First-principles data

[r2SCAN] Ti2NbCo6Pt3 (Pm): density of states within about 0.4 eV of the Fermi level = 0.757 states/eV per atom
[HSEsol] CaCu4P2 (R-3m), O_P, 1 in 8: density of states within about 0.4 eV of the Fermi level = 0.146 states/eV per atom
[r2SCAN] Nb2CrMn (Fm-3m), (110)-oriented surface, 8.6 Å film: surface energy = 2.2 J/m2
[PBEsol] Mn2As2O7 (C2/m), (110)-oriented surface, 10.4 Å film (remark: not the ground state; doubtful: the result may have an error that comes from the set-up or the analysis): largest spin moment on one atom = 4.293 μB